[r2SCAN] rhombohedral SnZnN2 [R3m, No. 160], (0001) biaxial strain, ε = +2%: (0001) out-of-plane strain = -1.219 %